Computed values

According to DFT-PBEsol, tetragonal AgCu [P4/nmm, #129] has a density of states N(E) averaged over approximately E_F ± 0.2 eV of 0.278 states/eV per atom, a VRH shear modulus G of 41.52 GPa, a Hill-averaged Young's modulus of 113.1 GPa, an elastic stiffness constant C11 of 198.7 GPa, an elastic stiffness constant C12 of 91.78 GPa and an elastic stiffness constant C13 of 124.7 GPa.

At the DFT-PBEsol level, Mg2Y2AgAu3 [I4mm] shows a density of states N(E) averaged over approximately E_F ± 0.2 eV of 0.512 states/eV per atom.